| compound | symmetry | theory | remark | top optical phonon [cm⁻¹] |
|---|---|---|---|---|
| tetragonal V2ZrCaO8 | #119 | r2SCAN | without LO-TO splitting | 921 |
| LaRuGe3 | I4mm | r2SCAN | without LO-TO splitting | 274 |
| triclinic CuNi2P2O8 | #2 | r2SCAN+U | without LO-TO splitting | 1106 |
| trigonal V2Ca4O9 | #165 | r2SCAN | without LO-TO splitting | 763 |
| Nb3B4 | Immm | r2SCAN | without LO-TO splitting | 749 |
| monoclinic GaPdZnO4 | #12 | r2SCAN | without LO-TO splitting | 654 |
| trigonal WTiCaO6 | #163 | r2SCAN | has imaginary modes; without LO-TO splitting | 804 |
| Ru2ZrGe | Fm-3m | r2SCAN | without LO-TO splitting | 225 |